Simulation summary

Calculations on CdZn2Se3 [Cm] (Cm order) with PET-MAD-S 1.6 (machine-learned potential) yield a volume of 24.7 Å³ per atom.